First-principles data

Al3GaP4 [P-43m], substitutional boron on the phosphorus site (BP), chemically ordered alloy by DD-RSH-CAM => nearest-neighbour B–Ga distance, charge state +1 2.30 angstrom, off-center displacement of B (charge state +1) 0.03 angstrom, nearest-neighbour B–Ga distance, charge state 0 2.15 angstrom, off-center displacement of B (charge state 0) 0.06 angstrom, nearest-neighbour B–Ga distance, charge state -1 2.09 angstrom, off-center displacement of B (charge state -1) 0.09 angstrom